Calculated properties

Ca1 Ga4 Mn1 (No. 51) | r2SCAN meta-GGA | net magnetic moment 0.0 μB/atom
Br6 Cr1 K4 (No. 15) | r2SCAN+U+rVV10 | net magnetic moment 0.4 μB/atom